* Mo2TiMgO6 (Imm2, No. 44): DFT-HSE06 calculated minimum vertical gap between the valence and conduction bands 1.75 eV, mass per unit volume 5.28 g/cm^3
* La2BiH3 (P-3m1): r2SCANh average volume per atom 19 Å³/atom
* IrBa2H5 (I4mm, No. 107): DFT-PBE average volume per atom 17 Å³/atom
* CuLaOSe (P4/nmm, No. 129): DFT-PBE magnetic moment 0.0 Bohr magnetons per atom